We ran HSE on an As vacancy–H complex in the interface region of Al2O3 on the In-terminated (001) surface of InAs (2.0 Å from interface 1 into the InAs, whose upper (001) face is cation-terminated and abuts Al2O3) (remark: one site in one model; a metastable level; includes a wider rearrangement of the stack; its depth differs with its charge; this method missed its lab check) and found that its defect transition level (+1/0) above E_V of InAs is 0.20 eV.